barium hafnium sulfide(10-11) surface (P63/mmc) was studied in DFT (r2SCAN), where its E_surf equals 0.62 J/m².
Within DFT (r2SCAN), Nb2HfC2 (Immm) is found to have an enthalpy of formation of -0.74 eV atom⁻¹.
SnBeO3 (Cmcm) was studied in DFT (r2SCAN), where its calculated smallest direct gap equals 3.03 eV.
Within DFT (r2SCAN), Heusler AlTaRu2 is found to have an atomic volume of 14.5 Å³/atom.
chalcopyrite magnesium silicon nitride was studied in r²SCAN+rVV10, where its ρ equals 3.18 g/cm3, its decomposition energy (negative if stable) equals 32 meV atom⁻¹ and its E_coh per atom equals 5.45 eV atom⁻¹. As measured, MgSiN2 (Pna21) has a density of 3140 kg/m³ (ceramic, 300 K).
Ni2Nb7Sc (P4/mmm) was studied in DFT (r2SCAN), where its modulus of elasticity in shear equals 32 GPa and its Young's modulus of elasticity equals 90 GPa.
AuRbO2 (Pmmm) was studied in DFT (r2SCAN), where its enthalpy of formation equals -0.88 eV atom⁻¹.
Within r²SCAN+rVV10, CdI2-type iridium ditelluride(0001) surface is found to have an E_surf of 0.41 J/m².
Within DFT (r2SCAN), Be5MgN4(11-20) surface (R3m) is found to have an ionization potential of 4.93 eV.
Within DFT (r2SCAN), Al3Tl2K2Si3O12Cl(211) surface (P23) (remark: perhaps lowered by a distortion) is found to have an E_surf of 0.95 J/m².
GaScCaO4 (Pnma) (wavelength: 193, thickness: 2000, diameter: 80, bias: 5, gap: HSE06, bands: semilocal) was studied in AMSET (on r²SCAN's bands), where its electron drift mobility in the photodiode equals 24.3 cm²/(V s) and its photodiode hole mobility μh equals 8.7 cm²/(V s).
Within r²SCAN+rVV10, NOB2F7 (P1) is found to have an atomic volume of 12.0 Å³/atom.
Within perturbation theory (r²SCAN), thallium indium selenide (R3m) (temperature: 300, bands: hse06, carriers: electrons, doping: 19) is found to have an electronic dielectric constant supplied to AMSET of 10.8.
Within r²SCAN+rVV10, Rb2TeS2 (Cmc21) is found to have a ρ of 3.80 g/cm3, a decomposition energy (negative if stable) of -36 meV atom⁻¹ and an E_coh per atom of 3.06 eV atom⁻¹.
Within DFT (r2SCAN), ordered Ba0.5Ca0.5LaOF3 (P4mm) is found to have an enthalpy of formation of -4.16 eV atom⁻¹.
LaSiP3 (Pna21) was studied in DFT (r2SCAN), where its atomic volume equals 22.2 Å³/atom.
Sn3Th10O26 (P2/c) was studied in hybrid DFT (HSE06), where its calculated energy band gap equals 3.53 eV.
Within DFT (r2SCAN), YCaC4 (I41/amd) is found to have an atomic volume of 14.6 Å³/atom.
Within DFT (r2SCAN), Ba2RuO5 (I4mm) is found to have a maximum directional lattice thermal conductivity at room temperature from the Boltzmann transport equation with r2SCAN of 2.17 W/m-K.
Within r²SCAN+DMFT at 600 K with no U on the anions, YTiO3 (Pca21) (double counting: following, bands: r2scan, kelvin: 600, wavelength: 633) is found to have a reflectance at a wavelength of 633 nm from dynamical mean-field theory of 27 %, an optical absorption coefficient α at λ = 633 nm (DMFT) of 24.1 per μm, an E(α = 5 μm⁻¹) in DMFT (insulator) of 1.0 eV and a DMFT-calculated solar absorptivity of the insulator at a film thickness of 200 nm of 86 %.
V2Hg3O6 (P-1) (carriers: holes) was studied in hybrid DFT (HSE06), where its HSE06 hole effective mass along the lightest direction equals 0.31 mₑ, its mh* in the heaviest direction (HSE06) equals 41.26 mₑ, its assured valence-band density of states effective mass at the HSE06 level equals 3.07 mₑ, its hole Fermi surface complexity factor (HSE06) equals 7.7, its assured hole Fermi surface complexity factor (HSE06) equals 7.7 and its HSE06 minimum direct VB1–VB2 splitting near the VBM equals 1.63 eV.
VTi4N5 (I4/m) was studied in DFT (r2SCAN), where its largest site-resolved magnetic moment equals 1.43 Bohr magnetons, its magnetization equals 0.00 T, its absolute spin polarisation at the Fermi level equals 0.00 % and its FM stabilisation energy against the most favourable competing order equals -70 meV per magnetic atom.
Within DFT (r2SCAN), SnRh (Pnma) is found to have a ρ of 9.81 g/cm3, a decomposition energy (negative if stable) of -58 meV atom⁻¹, an E_coh per atom of 4.84 eV atom⁻¹ and a DOS at the Fermi level of 0.39 per eV per atom.
Li2SiS3 (Imm2) (temperature: 300, grain: 20) was studied in DFT (r2SCAN), where its maximum directional lattice thermal conductivity at room temperature from the Boltzmann transport equation with r2SCAN equals 22.77 W/m-K, its average LTC at room temperature excluding isotope scattering, from r2SCAN Boltzmann transport calculations equals 13.36 W/m-K, its four-phonon scattering fraction for heat-carrying modes at room temperature from the Boltzmann transport equation with r2SCAN equals 13.9 %, its phonon mean free path at 50% cumulative lattice thermal conductivity at room temperature (BTE, r2SCAN) equals 60.1 nm, its r2SCAN-BTE κl ∥ a at room temperature equals 22.77 W/m-K and its BTE-calculated b-direction phonon thermal conductivity κph at room temperature in r2SCAN equals 7.51 W/m-K.
Within DFT (r2SCAN), WTaGe (Ima2) is found to have an atomic volume of 16.0 Å³/atom.
Within r²SCAN+rVV10, ordered Na0.5Li0.5VMoO6 (R3) is found to have a ρ of 4.19 g/cm3, a decomposition energy (negative if stable) of 63 meV atom⁻¹ and an E_coh per atom of 5.56 eV atom⁻¹.
trizinc diarsenide (P-1) was studied in DFT (r2SCAN), where its calculated energy band gap equals 0.52 eV. Experiment gives Zn3As2 (tetragonal) a band gap of 0.93 eV (300 K).
VThO4Br (C2/m) was studied in r²SCAN+rVV10, where its enthalpy of formation equals -3.04 eV atom⁻¹.
Within DFT (r2SCAN), Na3HTe (Pnma) is found to have a r2SCAN-BTE κl ∥ a at room temperature of 0.61 W/m-K, a BTE-calculated b-direction phonon thermal conductivity κph at room temperature in r2SCAN of 1.04 W/m-K, a phonon thermal conductivity along the c axis at room temperature from r2SCAN Boltzmann transport calculations of 0.56 W/m-K, a phonon mean free path at 50% cumulative lattice thermal conductivity at room temperature (BTE, r2SCAN) of 8.1 nm, an average LTC at room temperature excluding isotope scattering, from r2SCAN Boltzmann transport calculations of 0.74 W/m-K and a four-phonon scattering fraction for heat-carrying modes at room temperature from the Boltzmann transport equation with r2SCAN of 12.0 %.
Mn2Pa (P63/mmc) was studied in DFT (r2SCAN), where its intermediate principal plasma energy normalized to the largest equals 0.61, its solar absorptance of a flat surface equals 36 %, its visible light transmittance of a film 10 nm thick equals 16 %, its plasmonic FOM (−Re ε/Im ε) at 633 nm equals 0.22, its R(633 nm) equals 65 % and its ΔR between polarizations at 633 nm equals 3 points.
GdNdO3 (Pna21) was studied in DFT (r2SCAN), where its ρ equals 7.52 g/cm3 and its decomposition energy (negative if stable) equals 50 meV atom⁻¹.
Within DFT (r2SCAN), SnBaP2S6(100) surface (P21) is found to have an E_surf of 0.22 J/m².